DFT results

With r2SCAN+rVV10, we obtain for a surface Cu atom (bonded to 9 Cu, and to C of the adsorbate; 0.1 Å above the adsorbate-free surface's top heavy atom; one of 2 alike) beside intact adsorbed W(CO)6 on clean (111) surface of copper (adsorption density 1.14 nm⁻²) (remark: at best metastable, as a reacted form is lower) a Cu-Cu bond length (min) of 2.53 Å, a Cu-Cu bond length (max) of 2.59 Å and a bond length between surface Cu and adsorbate C of 1.97 Å. With B2GP-PLYP-D3(BJ)//ωB97X-D3(BJ), we obtain for the gas-phase dissociative electron attachment e⁻ + ZnMe(nPr) → ZnMe + nPr⁻ (remark: not checked against measurements) a thermodynamic threshold energy at 0 K of 2.99 eV. Calculations on Pd3Tl2S2 (R-3m) (r2SCAN structure) with PBEsol yield a resistivity–mean free path product for transport along a, constant-λ approximation of 24.5 ×10⁻¹⁶ Ω m², a ρ₀λ product along c (constant mean free path approximation) of 22.7 ×10⁻¹⁶ Ω m² and a ρλ product (constant mean free path, from the direction-averaged conductivity) of 23.9 ×10⁻¹⁶ Ω m². Calculations on hydrogen interstitial close to the amorphous SiO2/amorphous InGaZnO4 interface (1.0 Å inside a-InGaZnO4 from interface 1, coordinated by 1 O (q = +1) or 2 Ga (q = -1)) with HISS (remark: one site in one model; one charge is only metastable; the glass itself may hold the carrier; the same calculation in HSE06 missed its lab check) yield an E_t − E_v (+1/-1), a-InGaZnO4 of 4.43 eV. With r2SCAN-D4/SMD//B3LYP-D4, we obtain for the cleavage of the Si-O bond in the hydrogen silsesquioxane model cluster SiH2(OSiH3)-OSiH3 by aqueous OH⁻ (explicit solvation by 3 further H2O, 1 mol dm⁻³ etchant, by an associative mechanism) (remark: this method missed its lab check) a Gibbs free energy of activation ΔG‡ at 25 °C for the greatest climb from the reactants or any previously reached minimum of 36.5 kJ mol⁻¹ and a log10 of the reaction rate per bond in 1/s from the Eyring equation at 25 °C with 1 M etchant of 6.4. With r2SCAN+rVV10, we obtain for the reaction Al-O + H2O → Al-OH + H-O of one molecule with one Al-O bond in amorphous-phase Al2O3 (at one 1.83 Å bond picked for a low transition state and for a low product, with the attacked Al bonded to 5 O, and the leaving O to 3 Al at angles of 118° and 148° to the bond, before the molecule comes) (remark: a learned potential made the glass) a net Bader charge of the aluminum atom under attack of 2.51 e and a Bader charge of the leaving oxygen of -1.66 e. With r2SCAN, we obtain for Ru occupying Al sites at the coincidence-lattice interface of RuAl(110) against Si-terminated SiC(111) of the 3C polytype (substituting on the most open Al site, one antisite atom per 1.64 nm², matched at 13:20 surface cells, rotated by 16.1°, SiC strained by 0.8% and -1.3%) (remark: not checked against measurements; an idealized interface, with no sites tried inside the SiC; the host has moments that may be an artifact) a solute segregation energy, referenced to a substitutional site in bulk RuAl (negative values favour segregation) of -0.01 eV. With HSE06, we obtain for an O vacancy holding one H in amorphous InGaZnO4 (mean over 7 sites with 1 In + 1 Ga + 1 Zn around the site, Fermi level at the conduction band minimum, against ½O2 and ½H2) (remark: a learned potential made the glass; not checked against measurements; some of its traps are shallow in r2SCAN, and may ionise in a larger cell) an E_form, charge state -1 of 4.70 eV. With r2SCAN-D4//ωB97X-D3(BJ), we obtain for gaseous CH3CHF2 (name: 1,1-difluoroethane) an adiabatic IP of 11.25 eV. Calculations on the reaction O-[C4H12NSi]* + Hf(NMe2)4 → O-Hf(NMe2)3* + [C4H12NSi]NMe2* (Hf(NMe2)4 = tetrakis(dimethylamido)hafnium) at a full inhibitor layer of bis(dimethylamino)dimethylsilane (bound by SiMe2(NMe2)2 + H* → SiC4H12N* + C2H7N; 2.3 per nm²) on hydroxylated (-111) surface of monoclinic ZrO2, with 4.5 bridging OH groups per nm² (1.33 nm² surface unit cell) with HSE06-D3(BJ)//r2SCAN+rVV10 (remark: not checked against measurements; from a constrained structure, not a true saddle; the reference layer relaxed to a lower form) yield a ΔE_TS (vs. separated reactants) of 3.36 eV and a ΔE‡ (from the adsorbed state) of 4.00 eV. With optB88-vdW//r2SCAN+rVV10, we obtain for diethyl disulfide adsorbed on methylated amorphous SiO2 as a model for SiOCH, with 2.8 Si–CH3 nm⁻² and 1.4 OH nm⁻² (1.45 nm² surface unit cell) (remark: not checked against measurements; one patch of a glass that a learned potential made; the slab may have a lower form) a molecular E_ads, negative for exothermic adsorption of -0.96 eV. Calculations on the reaction Cl* + H* → HCl(g) (recombinative desorption; both atoms leave one Si atom) with both atoms from the first of two neighbouring top atoms that aren't dimerised (SiH-Cl and SiH-H) on otherwise hydrogen-covered germanium (001)-(2×1) surface with a silicon top layer (surface cell area 2.56 nm²) with transition-state theory on rev-vdW-DF2//r2SCAN+rVV10 (remark: r2SCAN+rVV10 missed its lab check on barriers) yield a log10 k (k in s⁻¹) at 300 °C of -7.1, a log10 k (k in s⁻¹) at 400 °C of -4.0 and a log10 k (k in s⁻¹) at 500 °C of -1.7. Calculations on the carbon-hydrogen pair (C_O–H_i) in baddeleyite-type hafnium(IV) oxide (3-fold Hf-coordinated O site, mean distance 2.08 Å, total magnetic moment 0 μB for q = +1 and 1 μB for q = 0) with DD-r2SCAN + one-dimensional multiphonon theory with HSE06 coupling (remark: it has rearranged away from the named sites; a lower electronic state was found; one charge is never the lowest (negative U); the carrier changes its orbital on the way; one vibration describes it poorly; from an extrapolated curve; other routes probably dominate; near or past the s-wave limit, so it only shows fast capture; such values missed their lab check badly, and real capture can be far faster) yield an electron capture cross-section σ_n at 300 K via direct multiphonon emission, defect charge q = +1 before capture of 2.1e-13 cm². Calculations on O adatom on free-standing monolayer MoSi2N4 with r2SCAN+rVV10 (remark: not checked against measurements) yield a formation energy of the neutral defect relative to gas-phase O2 of 0.82 eV. Calculations on an isolated Cu adatom on Ir(100) with transition-state theory on PBEsol with r2SCAN+rVV10's prefactor (remark: the same calculation in r2SCAN+rVV10 missed its lab check on barriers) yield a single-path hopping rate in the most favourable direction at 25 °C of 1.1 s⁻¹, a single-path hopping rate in the most favourable direction at 100 °C of 350 s⁻¹, a single-path hopping rate in the most favourable direction at 250 °C of 260000 s⁻¹ and a single-path hopping rate in the most favourable direction at 400 °C of 1e+07 s⁻¹. Calculations on the Zr + Tc system (two neutral atoms in free space) (most stable electronic state found, E = 0 for the dissociated atoms) with scalar-relativistic r2SCAN (remark: not checked against measurements) yield a pair potential V(r) at r = 0.3 Å of 10332.4 eV, a pair potential V(r) at r = 0.35 Å of 7001.7 eV, a pair potential V(r) at r = 0.4 Å of 4984.0 eV, a pair potential V(r) at r = 0.45 Å of 3499.8 eV, a pair potential V(r) at r = 0.5 Å of 2511.0 eV and a pair potential V(r) at r = 0.6 Å of 1404.2 eV. Calculations on *SiI3 → *SiI2 + *I on NbSi2(10-12) (Si-terminated) with harmonic transition-state theory on optB88-vdW//rev-vdW-DF2 (remark: the same calculation in rev-vdW-DF2 missed its lab check on barriers) yield a log10(k_f/s⁻¹) at 200 °C of 11.8, a log10(k_f/s⁻¹) at 300 °C of 11.9 and a log10(k_f/s⁻¹) at 400 °C of 12.0. With PBE0-D3(BJ)/SMD//B3LYP-D4, we obtain for the aqueous cleavage of the Ge-O bond of Ge(OH)3-OGe(OH)3 (a cluster model of GeO2) by Cl⁻ (3 further explicit waters, etchant at 1 mol/L, associative path) (remark: this method missed its lab check) a Gibbs free energy of activation ΔG‡ at 25 °C for the greatest climb from the reactants or any previously reached minimum of 74.2 kJ mol⁻¹ and a log10 of the reaction rate per bond in 1/s from the Eyring equation at 25 °C with 1 M etchant of -0.2. With HSE06, we obtain for a nitrogen antisite on the aluminum site (N_Al) in wurtzite aluminium nitride (P63mc, #186) (spin state with total moment 1 μB for defect charge -1 and 2 μB for defect charge -2) (remark: such values missed their lab check) an energy released on relaxing charge state -1 from the equilibrium geometry of charge state -2 to its own of 1.51 eV. Calculations on MoO(OH)Cl2* dissociation to MoO2Cl2* + H* at the (321) surface of molybdenum with optB88-vdW//rev-vdW-DF2 (remark: this method puts whole depositions too far uphill) yield an energy change of the surface reaction, each species adsorbed on its own of -0.87 eV. Calculations on the reaction SiBrI2* → SiI2* + Br* on Si-terminated TiSi(210) (axes b < c < a) with r2SCAN+rVV10//rev-vdW-DF2 (remark: the same calculation in rev-vdW-DF2 missed its lab check; no saddle was found on the path) yield a peak energy of the proposed reaction pathway with respect to the adsorbed reactant of 0.03 eV. With r2SCAN ΔSCF, we obtain for an O atom (neighbours In at 2.12 Å (which has 5 O), In at 2.15 Å (5 O), In at 2.27 Å (6 O), In at 2.40 Å (5 O); 2.55 Å from the defect) at interstitial H (charge -1; as H on metal; nearest metals In at 1.9 Å, In at 2.0 Å, In at 2.8 Å, In at 3.1 Å and In at 3.4 Å) in amorphous multicomponent oxide with In, Ga and Zn cations in a mole ratio of 2:2:1 (remark: not checked against measurements; a learned potential made the glass; usually not the lowest form at this charge; without the cell's charged background, about 0.2 eV higher per unit of positive charge) a ΔE_B(O 1s) with respect to the pristine-film O average of -0.88 eV. With ωB97M-V/SMD//B3LYP-D4, we obtain for TS1 for Si-Ge hydrolysis of SiH(GeH3)(SiH3)-GeH3 (SiGe cluster model) in water (3 further explicit waters, in pure water, associative path; at this point: Si-O forms and 2 H transfers) a Si-Ge Wiberg bond order (bond to the leaving group) of 0.61, an IAO net charge q(Si) of the central atom of 0.47 e, an IAO charge on the leaving Ge of -0.08 e and a Si-O Wiberg bond order (forming bond) of 0.41. With rev-vdW-DF2, we obtain for Ta(CH3O) on Si-terminated TaSi2(10-12) (remark: this method missed its lab check) a formation energy taking Ta(s), CH4(g), H2O(g) and H2(g) as the reference states of -0.34 eV.